First-principles data

[PBE+D4] InP [I-4m2], Si atom occupying a P lattice site (SiP), -1.5% biaxial strain in the (001) plane, 1/16 doping (remark: doubtful: it includes the strain energy of another functional's geometry): ΔE_sub = 1.7 eV
[r²SCAN] Ti3MoAl8 [Imm2], neutral missing Al atom (VAl) (site 7 of 8), 24-atom supercell: density of states N(E) averaged over approximately EF ± 0.4 eV = 0.509 states/eV per atom